formula, space group, system, method, remark, result
LaScZn2, P4/mmm, "(110) surface, 7.3 Å film", PBEsol, -, surface energy γ 1.08 J/m^2
KC2N5H4O6, "P1, no. 1", -, r2SCAN+rVV10, -, volume 11.0 Å³/atom
Nb9 Ta7, "Pm-3m, no. 221", "neutral tantalum vacancy (site 3 of 3), 32-atom cell, Nb-rich", OFR2, doubtful: it includes the strain energy of another functional's geometry, formation energy 2.62 eV
Al2 Ba1 Te4(100) surface, "P4/nbm, no. 125", 8.4 Å film, HISS, -, calculated E_gap 3.21 eV